Task: estimate the hybrid DFT (HSE06) result for a (10-10)-oriented Y<sub>3</sub>PdZn<sub>3</sub>Si<sub>2</sub> surface (space group P-62m) (t<sub>film</sub> = 17.6 Å).
Answer: electronic density of states near the Fermi level (within about 0.2 eV) 0.319 states/eV per atom